[r2SCAN] Li2InSn (space group Pmmn): field gradient Vzz (Li) = -0.01 ×10²¹ V/m², field gradient Vzz (In) = 2.21 ×10²¹ V/m², field gradient's asymmetry (In) = 0.15, quadrupole coupling size (In) = 41.3 MHz, highest NQR line (In) = 6.87 MHz, field gradient Vzz (Sn) = 4.46 ×10²¹ V/m²
[r2SCAN] Sc₄ZrN₄ (space group I4/m): mean Bader basin volume (Sc) = 9.8 Å³, mean Bader basin volume (Zr) = 20.3 Å³, mean Bader basin volume (N) = 14.2 Å³